DFT results

Q: What does GGA-PBE give for orthorhombic Al4CuNiPt2 (Amm2)?
A: The lattice parameter a is 3.152 angstrom, the lattice parameter b is 5.928 angstrom, the c-axis length is 11.79 angstrom, the density ρ is 9.353 g/cm³, the average nearest-neighbor distance ⟨d_NN⟩ is 2.580 angstrom and the average distance from Cu to its 14 nearest neighbors is 2.795 angstrom.

Q: What does GGA-PBEsol give for triclinic Si2GeC (P1)?
A: The lattice parameter a is 6.034 angstrom, the lattice parameter b is 6.056 angstrom and the c-axis length is 6.058 angstrom.

Task: estimate the GGA-PBEsol result for Ta4Nb2N3 (Cm).
Answer: lattice parameter a 5.270 angstrom, lattice parameter b 9.104 angstrom, c-axis length 4.929 angstrom, density ρ 13.36 g/cm³, average nearest-neighbor distance ⟨d_NN⟩ 2.139 angstrom and conventional-cell β 90.01 °

Q: What does r²SCAN give for a Mg atom occupying an Al lattice site (site 2 of 3) in trigonal Al3Ga3N5P (P3m1) (substituted fraction x = 1/9)?
A: The lattice parameter a is 3.244 angstrom, the c-axis length is 16.22 angstrom, the average distance from the dopant site to its 4 nearest neighbors is 2.096 angstrom and the ΔV/V (per-atom volumes) is 0.706 %.

Task: estimate the GGA-PBE result for orthorhombic K4Sb3 (Cmcm).
Answer: lattice parameter a 5.446 angstrom, lattice parameter b 12.51 angstrom, c-axis length 17.06 angstrom, density ρ 2.983 g/cm³, average nearest-neighbor distance ⟨d_NN⟩ 3.303 angstrom and mean shortest distance from Sb to any other atom 2.829 angstrom

Task: estimate the r²SCAN result for an Al atom occupying a Si lattice site (next to 2 Si, 3 Ti and 4 Zr) in monoclinic TiZrSi2 (P21/m) (12.5% Al doping).
Answer: lattice parameter a 5.214 angstrom, lattice parameter b 3.719 angstrom, c-axis length 6.829 angstrom, average distance from the dopant site to its 9 nearest neighbors 2.700 angstrom and ΔV/V (per-atom volumes) 1.586 %

Task: estimate the GGA-PBEsol result for a Nb atom occupying a W lattice site (6-fold site) in monoclinic W2ZnCdO8 (P2) (substituted fraction x = 1/4).
Answer: lattice parameter a 4.825 angstrom, lattice parameter b 5.845 angstrom, c-axis length 5.027 angstrom, average distance from the dopant site to its 6 nearest neighbors 2.004 angstrom and ΔV/V (per-atom volumes) 0.222 %

Task: estimate the GGA-PBEsol result for a Sb atom occupying a Ge lattice site in monoclinic In2GeSiO7 (Cm) (substituted fraction x = 1/4).
Answer: lattice parameter a 6.590 angstrom, lattice parameter b 8.839 angstrom, c-axis length 4.912 angstrom, average distance from the dopant site to its 4 nearest neighbors 1.926 angstrom and ΔV/V (per-atom volumes) 2.384 %

Q: What does GGA-PBE give for Ga substituting for Li in LiIn2 (P-3m1) (11.1% Ga)?
A: The lattice parameter a is 3.375 angstrom, the c-axis length is 7.144 angstrom, the average distance from the dopant site to its 12 nearest neighbors is 3.170 angstrom and the ΔV/V (per-atom volumes) is 0.810 %.

Q: What does GGA-PBE give for monoclinic NiCo2Fe2 (C2/m)?
A: The lattice parameter a is 8.289 angstrom, the lattice parameter b is 2.493 angstrom, the c-axis length is 6.153 angstrom, the density ρ is 8.496 g/cm³, the average nearest-neighbor distance ⟨d_NN⟩ is 2.469 angstrom and the conventional-cell β is 117.6 °.

Q: What does GGA-PBEsol give for tetragonal SnSi2Ge3 (I-4m2)?
A: The lattice parameter a is 4.050 angstrom and the c-axis length is 17.25 angstrom.

Q: What does r²SCAN give for rutile SnO2 (P42/mnm)?
A: The lattice parameter a is 4.766 angstrom, the c-axis length is 3.208 angstrom, the density ρ is 6.869 g/cm³, the average nearest-neighbor distance ⟨d_NN⟩ is 2.062 angstrom and the min. internuclear distance is 2.062 angstrom.
As measured, SnO2 (P42/mnm) has a = 4.737, c = 3.186 Å (powder, Guinier X-ray diffraction) and a density of 6.9 g/cm³ (cassiterite, average for mineral).